{"formula": "a-In–Ga–Zn–O with cation ratio In:Ga:Zn = 1:3:6", "case": "Ga atom (bonded to 5 O; to 4 O without the defect; 3.80 Å from the defect) at interstitial H (charge -1; as H on metal; nearest metals Zn at 1.6 Å, Zn at 1.7 Å, Zn at 2.9 Å, Zn at 3.1 Å and Zn at 3.2 Å)", "xc": "r²SCAN", "remark": "such values missed their lab check; a learned potential made the glass; usually not the lowest form at this charge; includes a lasting rearrangement of the glass", "C_Q(⁷¹Ga) [MHz]": 15.6, "quadrupolar asymmetry": 0.49}
{"formula": "a-In–Ga–Zn–O with cation ratio In:Ga:Zn = 1:4:1", "case": "Ga atom (bonded to 4 O; 3.40 Å from the defect) at an O vacancy with one H 2.6 Å away (charge -1; as H on metal; the missing O was bonded to 1 In and 2 Ga; the metals nearest to the vacant site are Ga at 1.4 Å, In at 1.9 Å, Ga at 2.1 Å, Zn at 3.1 Å and Ga at 3.4 Å)", "xc": "LAK on r2SCAN geometries", "remark": "such values missed their lab check; a learned potential made the glass; metals trap two of the electrons, and in HSE06 such forms are almost never as stable as charge +1", "C_Q(⁷¹Ga) [MHz]": 22.8}
{"formula": "amorphous ternary oxide containing gallium and zinc in a mole ratio of 1 to 1", "case": "Ga atom (with a share of the trapped electrons; neighbours O at 1.88 and 1.92 Å; H at 1.65 Å; nearest metal Ga at 2.52 Å; 1.15 Å from the defect) at an O vacancy holding one H (charge -1; as H on metal; the missing O was bonded to 2 Ga and 1 Zn; nearest metals Ga at 1.2 Å, Ga at 1.7 Å, Zn at 2.7 Å, Ga at 3.5 Å and Zn at 3.6 Å)", "xc": "LAK on r2SCAN geometries", "remark": "such values missed their lab check; a learned potential made the glass; metals trap two of the electrons", "C_Q(⁷¹Ga) [MHz]": -22.4, "quadrupolar asymmetry": 0.52}
{"formula": "a-In–Ga–Zn–O with cation ratio In:Ga:Zn = 3:2:1", "case": "Ga atom (neighbours O at 1.84, 1.87, 1.87 and 1.92 Å; nearest metal In at 3.17 Å; 2.46 Å from the defect) at interstitial H (charge +1; as a hydroxyl; nearest metals Zn at 2.4 Å, Ga at 2.5 Å, Zn at 2.5 Å, In at 2.9 Å and In at 3.1 Å)", "xc": "r²SCAN", "remark": "such values missed their lab check; a learned potential made the glass", "C_Q(⁷¹Ga) [MHz]": 14.8, "quadrupolar asymmetry": 0.48}
{"formula": "amorphous ternary oxide containing gallium and zinc in a mole ratio of 5 to 1", "case": "Ga atom (bonded to 4 O; 3.52 Å from the defect) at an O vacancy (charge +2; the missing O was bonded to 3 Ga and 1 Zn; nearest metals Zn at 2.3 Å, Ga at 2.4 Å, Ga at 2.5 Å, Ga at 2.6 Å and Ga at 3.2 Å)", "xc": "r²SCAN", "remark": "such values missed their lab check; a learned potential made the glass; includes a lasting rearrangement of the glass", "C_Q(⁷¹Ga) [MHz]": -14.9, "quadrupolar asymmetry": 0.64}
{"formula": "amorphous ternary oxide containing gallium and zinc in a mole ratio of 1 to 5", "case": "Ga atom (bonded to 4 O; 3.94 Å from the defect) at an O vacancy holding two H (charge +2; as one H on metal and a hydroxyl; the missing O was bonded to 2 Ga and 1 Zn; nearest metals Ga at 1.7 Å, Zn at 2.0 Å, Ga at 2.9 Å, Zn at 3.0 Å and Ga at 3.3 Å)", "xc": "r²SCAN", "remark": "such values missed their lab check; a learned potential made the glass", "C_Q(⁷¹Ga) [MHz]": -11.9, "quadrupolar asymmetry": 0.52}
{"formula": "amorphous ternary oxide containing indium and gallium in a mole ratio of 2 to 1", "case": "Ga atom (with a share of the trapped electrons; neighbours O at 1.85, 1.87 and 1.92 Å; nearest metal In at 2.68 Å; 1.71 Å from the defect) at an O vacancy (charge 0; the missing O was bonded to 2 In and 2 Ga; nearest metals In at 1.7 Å, Ga at 1.7 Å, In at 2.1 Å, Ga at 2.9 Å and Ga at 3.6 Å)", "xc": "r²SCAN", "remark": "such values missed their lab check; a learned potential made the glass; includes a lasting rearrangement of the glass; the sign means little, as η is near 1", "C_Q(⁷¹Ga) [MHz]": 13.5, "quadrupolar asymmetry": 0.87}
{"formula": "amorphous In-Ga-Zn oxide (In:Ga:Zn = 1:3:2)", "case": "Ga atom (bonded to 5 O; to 4 O without the defect; 3.90 Å from the defect) at an O vacancy holding one H (charge +1; as H on metal; the missing O was bonded to 2 Ga and 1 Zn; nearest metals Ga at 1.8 Å, Zn at 2.0 Å, Ga at 2.8 Å, Zn at 3.3 Å and Ga at 3.5 Å)", "xc": "LAK on r2SCAN geometries", "remark": "such values missed their lab check; a learned potential made the glass; includes a lasting rearrangement of the glass", "C_Q(⁷¹Ga) [MHz]": -13.3}
{"formula": "amorphous ternary oxide containing indium and gallium in a mole ratio of 1 to 5", "case": "Ga atom (bonded to 4 O; 3.81 Å from the defect) at interstitial H (charge +1; as a hydroxyl; nearest metals Ga at 2.5 Å, Ga at 2.6 Å, In at 2.8 Å, Ga at 2.8 Å and In at 2.9 Å)", "xc": "LAK on r2SCAN geometries", "remark": "such values missed their lab check; a learned potential made the glass; the sign means little, as η is near 1", "C_Q(⁷¹Ga) [MHz]": -16.0}
{"formula": "amorphous In-Ga oxide (In:Ga = 1:2)", "case": "Ga atom (bonded to 5 O; to 4 O without the defect; 3.86 Å from the defect) at an O vacancy holding one H (charge +1; as H on metal; the missing O was bonded to 3 Ga; nearest metals Ga at 1.7 Å, Ga at 1.9 Å, Ga at 2.2 Å, In at 3.2 Å and Ga at 3.7 Å)", "xc": "HSE06 on r2SCAN geometries", "remark": "such values missed their lab check; a learned potential made the glass; includes a lasting rearrangement of the glass; the sign means little, as η is near 1", "C_Q(⁷¹Ga) [MHz]": -18.9}
{"formula": "amorphous-phase Ga₂O₃", "case": "Ga atom (bonded to 5 O; 3.69 Å from the defect) at an O vacancy (charge 0; the missing O was bonded to 3 Ga; nearest metals Ga at 1.6 Å, Ga at 1.8 Å, Ga at 2.1 Å, Ga at 3.1 Å and Ga at 3.3 Å)", "xc": "LAK on r2SCAN geometries", "remark": "such values missed their lab check; a learned potential made the glass; the sign means little, as η is near 1", "C_Q(⁷¹Ga) [MHz]": 17.1}
{"formula": "amorphous ternary oxide containing indium and gallium in a mole ratio of 1 to 1", "case": "Ga atom (bonded to 4 O; 2.92 Å from the defect) at an O vacancy with one H 3.2 Å away (charge -1; as H on metal; the missing O was bonded to 1 In and 2 Ga; the metals nearest to the vacant site are In at 1.7 Å, Ga at 1.7 Å, Ga at 2.2 Å, Ga at 2.6 Å and Ga at 3.5 Å)", "xc": "LAK on r2SCAN geometries", "remark": "such values missed their lab check; a learned potential made the glass; metals trap two of the electrons, and in HSE06 such forms are almost never as stable as charge +1; includes a lasting rearrangement of the glass", "C_Q(⁷¹Ga) [MHz]": 10.0}
{"formula": "InGaZnO₄ in a low-density amorphous state at 5.53 g/cm³", "case": "Ga atom (neighbours O at 1.83, 1.90 and 1.95 Å; H at 1.54 Å; nearest metal Ga at 2.71 Å; 1.54 Å from the defect) at interstitial H (charge -1; as H on metal; nearest metals Ga at 1.5 Å, Ga at 2.7 Å, Ga at 2.8 Å, Ga at 3.2 Å and Zn at 3.3 Å)", "xc": "r²SCAN", "remark": "such values missed their lab check; a learned potential made the glass; usually not the lowest form at this charge; includes a lasting rearrangement of the glass", "C_Q(⁷¹Ga) [MHz]": 32.9, "quadrupolar asymmetry": 0.71}
{"formula": "amorphous In-Ga-Zn oxide (In:Ga:Zn = 2:1:3)", "case": "Ga atom (bonded to 5 O at 1.91 to 2.10 Å), defect-free, quenched sample 5", "xc": "r2SCAN with semicore states", "remark": "such values missed their lab check; a learned potential made the glass", "C_Q(⁷¹Ga) [MHz]": 15.1}
{"formula": "a-In–Ga–Zn–O with cation ratio In:Ga:Zn = 4:1:1", "case": "Ga atom (bonded to 4 O; 3.56 Å from the defect) at an O vacancy holding one H (charge +1; as H on metal; the missing O was bonded to 2 In, 1 Ga and 1 Zn; nearest metals Ga at 1.6 Å, Zn at 2.1 Å, In at 2.4 Å, In at 2.5 Å and Ga at 3.2 Å)", "xc": "r²SCAN", "remark": "such values missed their lab check; a learned potential made the glass", "C_Q(⁷¹Ga) [MHz]": 11.7, "quadrupolar asymmetry": 0.60}
{"formula": "amorphous ternary oxide containing gallium and zinc in a mole ratio of 1 to 2", "case": "Ga atom (bonded to 4 O; 3.44 Å from the defect) at interstitial H (charge -1; as a hydroxyl; nearest metals Zn at 2.4 Å, Zn at 2.5 Å, Zn at 2.6 Å, Zn at 2.6 Å and Ga at 3.2 Å)", "xc": "LAK on r2SCAN geometries", "remark": "such values missed their lab check; a learned potential made the glass; metals trap two of the electrons, and in HSE06 such forms are almost never as stable as charge +1; includes a lasting rearrangement of the glass", "C_Q(⁷¹Ga) [MHz]": 19.1}